HfNbCS in P-6m2
functional: HSE
density of states N(E) averaged over approximately EF ± 0.2 eV: 0.273 states/eV per atom

ScAlGe in C2/m
functional: HSE
density of states N(E) averaged over approximately EF ± 0.2 eV: 0.303 states/eV per atom